Computed values

Cu3FK2O12P3Zn in P2_1/m | r2SCAN+U | formation energy -2.10 eV/atom